First-principles data

compound & symmetry & case & method & remark & result \\
\hline
CuAu-type InGaAs2 & - & Ga-site Re (Re_Ga), ordered alloy, ground-state structure in each charge state & DFT (r2SCAN) & not checked against measurements & charge-state +1 relaxation volume, Fermi level pinned to the valence band edge 1.0 Å3; charge-state +1 relaxation volume, Fermi level pinned to the conduction band edge 16.4 Å3; change in formation energy per unit tensile biaxial strain in the (001) plane for charge state +1 with the Fermi level at the valence band maximum -31 meV/%; change in formation energy per unit tensile strain under uniaxial stress along [100] of the tetragonal cell, charge state +1, Fermi level at the valence band maximum -15 meV/% \\
Zn4SeS3 & P-43m & interstitial O, an ordered alloy & DD-RSH-CAM & a lower state may be missing; this method missed its lab check & most positive stable charge 2 e; lower end of the stable charge-state range -2 e \\
a Ga dangling bond (backed by two As and one O) near the interface of Al2O3 on cation-terminated In0.5Ga0.5As(001) & - & 0.5 Å into the In0.5Ga0.5As from interface 2, the lower cation-terminated (001) face of In0.5Ga0.5As against Al2O3, total charge -1, reaction: Ga-H + H in a bond of the channel → bare Ga + H2 & DFT (r2SCAN) & one path at one site in one model; the bonds that change differ from those named; not checked against measurements & energy of the initial state relative to the neutral dangling bond alone, H2 in the gas and an electron at the conduction edge of In0.5Ga0.5As 0.40 eV; energy of the transition state relative to the neutral dangling bond alone, H2 in the gas and an electron at the conduction edge of In0.5Ga0.5As 1.09 eV; energy of the final state relative to the neutral dangling bond alone, H2 in the gas and an electron at the conduction edge of In0.5Ga0.5As 0.50 eV \\
carbon & Fd-3m & substitutional Pd (Pd_C), charge +1, spin 1/2, about C3v symmetry, nucleus: C with 3 C at 1.49 Å and 1 Pd at 1.86 Å, with the most spin & r2SCAN on HSE06 geometries & - & atomic spin population (Voronoi partitioning) 0.431 electrons \\
m-zirconium(IV) oxide & - & Zr-site Mg next to Zr-site Hf (Mg_Zr–Hf_Zr), charge -1, spin 1/2, about C1 symmetry, nucleus: Zr with 7 O at 2.03 to 2.25 Å, 2.2 Å from the atom with the most spin & r2SCAN on HSE06 geometries & this charge is never the stable one; the isotropic part lacks core polarization; in a test radical the isotropic part was over 25% off the all-electron value & axial hyperfine parameter b of ⁹¹Zr (defined by A∥ = a + 2b) 0.63 MHz \\
AlSb (space group F-43m) doped with Si to 1.1×10²¹ cm⁻³ (6.25% substitution of Al) & - & neutral dopant repeated periodically, cell clamped at the dopant-free r2SCAN+rVV10 lattice, SO coupling ignored & DFT (r2SCAN) & not checked against measurements; its carriers are neither clearly free nor bound & energy separation of the L valley from the lowest conduction band minimum in the undoped crystal 0.229 eV; undoped-host Γ-valley offset EΓ − Ec 0.626 eV \\
Zn on In's site beside a vacancy of Se in free-standing monolayer InSe & - & - & hybrid DFT (HSE06) & not checked against measurements & pairing energy for neutral defects (isolated defects minus complex) 0.51 eV \\
reaction [Sc(H2O)7]³⁺ + C6H4O2²⁻ ⇌ [Sc(C6H4O2)(H2O)4]⁺ + 3 H2O in aqueous solution & - & ligand, in any protonation state: catecholate & r2SCAN-D4/SMD//B3LYP-D4 with 12 explicit outer waters & the same calculation in ωB97M-V/SMD missed its lab check; the method's mean absolute error on like measurements is 2.9 log units & log stability constant (log₁₀ K) at 25 °C 20.0 \\
third transition state in the aqueous cleavage of the Si-Si bond of SiH2F-SiH3 (a cluster model of silicon) by water (helped by H3PO4) & - & 3 further explicit waters, etchant at 1 mol/L, associative path; at this point: 2 H transfers & ωB97M-V/SMD//B3LYP-D4 & - & intrinsic atomic orbital partial charge on the central silicon atom 1.43 e; IAO partial charge of the leaving silicon atom -0.08 e \\
reaction Al(hfac)I* → AlI* + hfac* on Al/Cu-terminated θ-CuAl2(101) & - & hfac: hexafluoroacetylacetonate & r2SCAN+rVV10//rev-vdW-DF2 & this method puts whole depositions too far uphill; the surface itself rearranges & reaction energy E_rxn, non-interacting separate adsorbates 0.74 eV \\
ZB gallium monoarsenide & - & Ga-site Pt (Pt_Ga), charge 0, spin 3/2, about Td symmetry, nucleus: As with 4 Ga at 2.45 to 2.46 Å, 6.18 Å from the atom with the most spin, mean of 12 alike & r2SCAN on HSE06 geometries & the ground state is unsure & arsenic-75 quadrupolar coupling constant CQ 5.59 MHz; atomic spin population (Voronoi partitioning) 0.032 electrons \\
S at the Σ5 (210)[001] symmetric tilt grain boundary in fcc Au & - & one solute atom per 0.76 nm² & DFT (r2SCAN) & this method missed its lab check & segregation energy at the most stable site, relative to a substitutional site in bulk Au (negative = favorable segregation) -0.66 eV \\
the reactant complex of the gas-phase ligand exchange TaH3(CH3O)2 + BH3 → TaH4(CH3O) + BH2OCH3 & - & singlet & r2SCAN-D4//ωB97X-D3(BJ) & not checked against measurements & relative enthalpy at 298 K (vs. separated reactants) -185.8 kJ/mol \\
Ni at the Σ13 (431)[-111] symmetric tilt grain boundary in fcc Cu & - & one solute atom per 0.98 nm² & DFT (PBEsol) & the same calculation in r2SCAN missed its lab check & segregation energy at the most stable site, relative to a substitutional site in bulk Cu (negative = favorable segregation) 0.02 eV \\
reaction SiIN(C(CH3)(NCH3))(CH3)* → Me-amd* + SiI* on Sc/Si-terminated ScSi(010) (axes c < a < b) & - & Me-amd: N,N'-dimethylacetamidinate & optB88-vdW//rev-vdW-DF2 & not checked against measurements & reaction energy E_rxn, non-interacting separate adsorbates -1.35 eV \\
a C dangling bond (backed by three C) near the interface of SiO2 on diamond(111) & - & 0.9 Å into the diamond from interface 2 & hybrid DFT (HSE06) & one site in one model; shallow levels aren't counted & stable charge with the Fermi level at the VBM of diamond 0.00 e; stable charge with the Fermi level at the CBM of diamond -1 e \\
a-InGaZnO (In:Ga:Zn = 3:1:1) & - & O atom (bonded to 1 In, 1 Ga and 1 Zn; 3.24 Å from the defect) at an O vacancy with one H 3.9 Å away (charge -1; as H on metal; the missing O was bonded to 2 In and 1 Zn; the metals nearest to the vacant site are Ga at 1.1 Å, Zn at 1.8 Å, Zn at 2.0 Å, In at 3.3 Å and Zn at 3.4 Å) & DFT (r2SCAN) & such values missed their lab check; a learned potential made the glass; it may ionize in a larger cell; metals trap two of the electrons, and in HSE06 such forms are almost never as stable as charge +1 & ¹⁷O quadrupolar coupling constant C_Q 4.84 MHz; asymmetry parameter of the nuclear quadrupole interaction 0.52 \\
low quartz (silicon(IV) oxide) & - & native O interstitial next to Si-site Sn (O_i–Sn_Si), lowest-energy structure taken separately for each charge & DD-r2SCAN & not checked against measurements & charge-state +1 relaxation volume, Fermi level pinned to the valence band edge 25.2 Å3; charge-state +1 relaxation volume, Fermi level pinned to the conduction band edge 45.9 Å3 \\
amorphous-phase La2Si2O7 & - & reaction La-O + CH3OH → La-OCH3 + H-O of one molecule with one La-O bond, one site selected for a low-lying transition state and product, d(La–O) = 2.16 Å, ∠La–O–La = 127° and 138° involving this bond, attacked La with 6 O neighbors, leaving O with 3 La & transition-state theory on r2SCAN+rVV10 & not checked against measurements; a learned potential made the glass; other bonds change too; the search is unsure in glasses with a metal; the attacked bond doesn't fully break; the starting state may be no true minimum; no tunnelling or back reaction & log10 rate coefficient (s⁻¹, molecule already at the bond, 400 °C) 7.2; log10 rate coefficient (s⁻¹, molecule already at the bond, 900 °C) 9.3 \\
the reaction H2O* + O* → 2 OH* on Al-terminated Ni2Al3(10-11) & - & - & optB88-vdW//rev-vdW-DF2 & not checked against measurements & reaction energy E_rxn, non-interacting separate adsorbates -0.79 eV \\
amorphous Ga-Zn-O with Ga:Zn = 1:2 & - & Ga atom (bonded to 4 O and 1 H; to 4 O without the defect; 1.92 Å from the defect) at an O vacancy holding two H (charge +2; as one H on metal and a hydroxyl; the missing O was bonded to 2 Ga and 1 Zn; nearest metals Ga at 1.9 Å, Ga at 1.9 Å, Ga at 2.9 Å, Zn at 3.0 Å and Zn at 3.3 Å) & LAK on r2SCAN geometries & such values missed their lab check; a learned potential made the glass & NQCC C_Q for Ga-71 -8.2 MHz \\
Si3N4 on the polar faces of GaN & - & N atom (bonded to 3 Ga at 1.81 to 1.89 Å; 2.7 Å from the defect's centre; 1.2 Å into the GaN from the interface at the N face (000-1) of GaN) at an N vacancy (charge +3; 3.3 Å into the GaN from the interface at the N face (000-1) of GaN) in a stack & r2SCAN ΔSCF on HSE06 geometries & atoms' shifts narrowly missed their lab check; one small model of the interface; a final state kept from drawing electrons into an empty level & N 1s core-level shift (CLS) referenced to the same atom in the defect-free cell 1.58 eV \\
third intermediate in the aqueous cleavage of the Si-O bond of Si(OH)3-OH by HF with H3PO4 & - & 3 further explicit waters, etchant at 1 mol/L, its parts already together, associative path; at this point: adduct & ωB97M-V/SMD//B3LYP-D4 & - & Wiberg index of the scissile Si–O bond to the leaving group 0.41; intrinsic atomic orbital partial charge on the central silicon atom 1.93 e; IAO partial charge of the leaving oxygen atom -0.73 e; Si-F Wiberg bond order (new bond) 0.52 \\
Si self-diffusion along the Σ9 (221)[1-10] symmetric tilt grain boundary in diamond-cubic Si & - & charge 0 & DFT (PBEsol) & not checked against measurements & total activation energy for diffusion along [1-10] 2.62 eV; total activation energy for diffusion along [11-4] 3.49 eV \\